Computed values

With LDA, we obtain for Al2As2InSb [Imm2] (uniaxially strained by +1.6% along [010]) an energy difference ΔE with respect to the unstrained lattice of 1.872 meV atom⁻¹ and a σ (uniaxial, tension positive) of 1.431 GPa.

With HSE06@PBE, we obtain for a two-dimensional (2D) nanosheet of GeSb2Se2Te2 (+1.5% uniaxial strain along the shortest lattice vector) a computed band gap E_g of 0.78 eV.

With PBEsol, we obtain for CsI2Tl [P-3m1] an atomic volume of 47.7 Å3/atom.

With MACE-MPA-0 (machine-learned potential), we obtain for B2Ho [P6/mmm] a Voigt–Reuss–Hill shear modulus of 150.9 GPa, a polycrystalline Young's modulus (Hill) of 351.1 GPa, a C11 of 396.5 GPa, a C12 of 44.39 GPa, a C13 of 78.91 GPa and a C33 of 368.0 GPa.

With EAM (force field), we obtain for CoCu [P-6m2] a Voigt–Reuss–Hill shear modulus of 61.00 GPa, a polycrystalline Young's modulus (Hill) of 159.9 GPa, a C11 of 236.4 GPa, a C12 of 120.6 GPa, a C13 of 71.90 GPa and a C33 of 267.8 GPa.

Calculations on ordered Cd0.5Zn0.5S [P-4m2] ((110) in-plane biaxial strain of +1%) with GW (G0W0 from PBE) yield a computed E_g^dir of 2.119 eV.

With SevenNet-l3i5 (machine-learned potential), we obtain for ordered ZnSn0.5Ge0.5O3 [R3] ((0001) in-plane biaxial strain of +0.75%) an energy difference ΔE with respect to the unstrained lattice of 1.383 meV atom⁻¹ and a mean biaxial stress (tension positive) of 2.701 GPa.

Calculations on Ga6PSbSe4 [C2/m] with PBE yield a ΔE_f of -0.27 eV atom⁻¹.

Calculations on MoNNb [P3m1] with MACE-MPA-0 (machine-learned potential) yield an atomic volume of 12.7 Å3/atom.

With PET-OMAD-S (machine-learned potential), we obtain for CaGaGeH [P3m1] ((0001) in-plane biaxial strain of +2%) a minimum optical phonon frequency ω_min at the Γ point (imaginary modes negative) of 141.1 cm-1.

With PBE, we obtain for a sheet of HfSeTe a lattice parameter along the a axis of 3.871 Å, a nearest-neighbor distance averaged over all atoms of 2.756 Å and a distance between the outermost atomic planes of 3.338 Å.

Calculations on wurtzite SiGe [P63mc] with PET-OMat-S (machine-learned potential) yield a ΔE relative to R3m of 11.67 meV atom⁻¹.